First-principles data

Crystal	Symmetry	Method	C33 [GPa]	C44 [GPa]	C66 [GPa]	measured
alpha-GeTe	R3m, no. 160	revPBE	24.9	19.4	30.7	-
cubic Laves phase Cu₂Mg	-	revPBE+D3	165	61.0	61.0	C44 = 42.3 GPa